Calculated properties

Compound & Space group & Theory & Remark & ΔH$_{mix}$ relative to Bi$_2$O$_2$Se (I4/mmm) and Sc$_2$O$_2$Se (I4/mmm) [meV atom⁻¹] \\
\hline
BiScO$_2$Se & Cmcm, #63 & HSE06 & doubtful: it includes the strain energy of another functional's geometry & 40.78 \\